First-principles data

Crystal & Symmetry & Theory & Result \\
\hline
GdCl2F & C2/c & r2SCAN & splitting between the top valence band and the next same-spin band 0.00 eV \\
F6MnZn2 & R3 & r²SCAN+U & splitting between the top valence band and the next same-spin band 0.00 eV; energy distance to the opposite-spin VBM 1.96 eV \\
Ag5(BF4)2F4 & P-1 & r2SCAN & splitting between the top valence band and the next same-spin band 0.03 eV \\
ordered Rb0.5K0.5CoBr4 & P1 & r²SCAN+U+rVV10 & splitting between the top valence band and the next same-spin band 0.01 eV \\